DFT results

GaN(0001) with three quarters of the topmost Ga atoms bearing OH and the remaining quarter bearing H2O, reaction O-H* + SiH3(NiPr2) → O-SiH3* + HNiPr2 (first ligand exchange), in-plane supercell area 1.05 nm² by r2SCAN+rVV10 (remark: the polar slab has an unscreened field) => zero-point vibrational contribution to ΔE_ads in the pre-reaction state 0.01 eV
dimer-reconstructed Si(100)-(2×1) surface with each dimer atom capped by one Cl, etch step (*Si)2(*SiCl)SnCl + Cl(g) → Sn-Cl-Si, with the radical bridging the two atoms whose bond has parted (Cl• breaking the Sn-Si back bond, from the Sn side; Sn in place of the reacting Si atom), 1.18 nm² slab cell by r2SCAN+rVV10 (remark: without the halogen atom's spin-orbit coupling) => change in zero-point energy on adsorption, before reaction 0.01 eV
fluorinated α-Al2O3(1-102) (8.2 nm⁻² terminal F, 8.2 nm⁻² bridging F), etch step *AlF + *O + HCl(g) → *AlF-Cl + *O-H (HCl splitting its H-Cl bond), at a site with one Al that starts bonded to O at 1.83, O at 1.85, O at 1.88, O at 1.94, O at 2.00 and F at 1.93 Å, 1.22 nm² cell by r2SCAN+rVV10 (remark: the surface is metastable, as it has a lower form) => vibrational zero-point correction to ΔE_ads of the unreacted molecule 0.07 eV
clean Ge(111)-2×2 with adatoms, reaction Si2Cl6(g) → SiCl3* + SiCl3* (dissociative adsorption; SiCl3 goes to the Ge rest atom and SiCl3 to the Ge adatom) at an adatom and the nearest rest atom (bare Ge and bare Ge), 1.66 nm² cell by r2SCAN+rVV10 => zero-point vibrational contribution to ΔE_ads in the pre-reaction state 0.01 eV, ΔZPE of reaction (separated reactants → product) 0.03 eV
2×1-reconstructed Si0.5Ge0.5(100) surface, one Cl per dimer atom, etch step (*Ge)(*Si)SiCl2 + Cl2(g) → (*Ge)SiCl3 + *SiCl (Cl2 breaking the Si-Si back bond; once the site has reacted with 1 Cl2), 1.22 nm² slab cell by r2SCAN+rVV10 (remark: includes the strain of a crowded layer; one random arrangement of the alloy) => change in zero-point energy on adsorption, before reaction 0.01 eV, ΔZPE of reaction (separated reactants → product) 0.04 eV